compound, symmetry, case, functional, remark, electron affinity (EA) [eV]
Mo2SSe2Te, -, "neutral Se monovacancy (site 1 of 2) in a sheet, 36-atom simulation cell", PBEsol, doubtful, 3.85
Li2PdI6, -, two-dimensional (2D) nanosheet, HSE06, -, 5.26
monoclinic Ti3Te4, "C2/m, monoclinic", "(110)-oriented surface, 7.1-Å-thick slab", HSE06, -, 4.47
orthorhombic ordered InSe0.5S0.5, "Pmn2_1, orthorhombic", "(110)-oriented surface, 7.6-Å-thick slab", mBEEF, -, 4.84